Computed values

PET-MAD-S 1.6+D3(BJ) (machine-learned potential) run on triclinic Cd₂SiGeP₃Bi [P1] finished: bulk elastic modulus = 64 GPa
PET-OMat-S (machine-learned potential) run on tetragonal MgScAg₂ [P4/mmm], same cell size and shape as MgYAg₂ finished: bulk elastic modulus = 43 GPa